Simulation summary

| crystal | space group | system | method | density of states within about 0.4 eV of the Fermi level [states/eV per atom] |
|---|---|---|---|---|
| HfZr2CN2 | #156 | neutral zirconium vacancy (V_Zr) (next to 3 C and 3 N), 24-atom host supercell | rev-vdW-DF2 | 0.175 |
| Ru3Pt5 | #12 | neutral ruthenium vacancy (V_Ru) (next to 5 Pt and 7 Ru), 24-atom host supercell | GGA-PBEsol | 1.124 |